## Tl2AgMoCl6 (R-3m)
r2SCAN+U+rVV10 results
mean Bader charge on thallium atoms: 0.80 e
mean Bader charge on silver atoms: 0.65 e
mean Bader charge on molybdenum atoms: 1.72 e
mean Bader charge on chlorine atoms: -0.66 e

## Sr2NdTaO6 (P21/c)
r2SCAN results
mean Bader charge on strontium atoms: 1.61 e
mean Bader charge on neodymium atoms: 2.17 e
mean Bader charge on tantalum atoms: 3.01 e
mean Bader charge on oxygen atoms: -1.40 e

## NbPtSe4 (Cm)
r2SCAN+rVV10 results
mean Bader charge on platinum atoms: 0.02 e
mean Bader charge on niobium atoms: 1.66 e
mean Bader charge on selenium atoms: -0.42 e

## BaPd4BiP2 (P4/mmm)
r2SCAN results
mean Bader charge on barium atoms: 1.39 e
mean Bader charge on palladium atoms: -0.25 e
mean Bader charge on bismuth atoms: 0.51 e
mean Bader charge on phosphorus atoms: -0.45 e